Computed values

We ran a learned potential, on a structure that the potential relaxed and DFT didn't on Ag3SbTe4 in P-43m and found that its volume by a learned potential, on a structure that it relaxed and DFT didn't is 31.97 Å³ per atom, its formation energy by a learned potential, on a structure that it relaxed and DFT didn't is 0.014 eV per atom and its energy above rivals by a learned potential, on a structure that it relaxed and DFT didn't is 102 meV per atom.